Calculated properties

compound & space group & case & functional & remark & result \\
\hline
MgBe3SeTe3 & R3m & - & HSE06 & - & calculated min. direct gap 3.616 eV \\
Co$_3$NiAl$_2$ & Cm, No. 8 & (100) plane strained biaxially by -0.8% & r²SCAN & - & magnetic moment 0.81 μB per atom \\
Ti$_2$WCr$_2$Mo & C2/m, No. 12 & - & r²SCAN & - & average volume per atom 15.1 Å3/atom \\
TiMnRh$_2$ & Pmmm, No. 47 & - & r²SCAN & doubtful: it includes the strain energy of another functional's geometry & formation enthalpy -0.71 eV/atom \\